Computed values

Formula  Symmetry  Functional  Result
Bi16CrMoSb14Te48  Cm  r2SCAN+rVV10  volume 33.6 Å3/atom
Cs2LiSbBr6  Fm-3m  hybrid DFT (HSE06)  computed min. direct gap 3.46 eV; computed band-gap energy (incl. SOC) 2.91 eV